{"compound": "La4Ag3Sn", "space_group": "I4/mmm", "system": "aluminum on the tin site (Al_Sn), 1 out of 4", "method": "r2SCAN", "average DOS within approximately ±0.4 eV of the Fermi level [states/eV per atom]": 0.968}